First-principles data

DFT (PBEsol) predicts that Mg$_2$SeTe$_2$Zn in I$\bar{4}$m2 (remark: without LO-TO splitting) has a top optical phonon of 295 cm⁻¹.
DFT (PBEsol) predicts that orthorhombic BMo (biaxial ε$_∥$ = +0.5%, (010) plane) has a lowest optical phonon at the zone centre (negative if imaginary) of 203.2 cm⁻¹.